HfPbGe₂O₈ (Cmmm, #65); HSE06; calculated band gap 2.53 eV